Computed values

| compound | case | method | remark | result |
|---|---|---|---|---|
| amorphous AlN | reaction Al-N + H2 → Al-H + H-N of one molecule with one Al-N bond, at one 1.79 Å bond picked for a low product, with the attacked Al bonded to 4 N, and the leaving N to 3 Al at angles of 107° and 136° to the bond, at the transition state | r2SCAN+rVV10 | a learned potential made the glass; the attacked bond doesn't fully break | Bader charge of the attacked Al 2.42 e; Bader charge of the leaving N -2.29 e; Bader charge of the molecule's attacking H 0.08 e; Bader charge of the transferred H -0.29 e |
| Al2O3 (amorphous) | reaction Al-O + H2O → Al-OH + H-O of one molecule with one Al-O bond, in the reaction product formed at one typical 1.79 Å bond, where the attacked Al had 4 O ligands and the departing O bound 3 Al at 125° and 134° to that bond | r2SCAN+rVV10 | a learned potential made the glass; other bonds change too; the attacked bond doesn't fully break | Bader charge of the attacked Al 2.51 e; Bader charge of the leaving O -1.57 e; Bader charge of the molecule's O -1.50 e; Bader charge of the transferred H 0.67 e |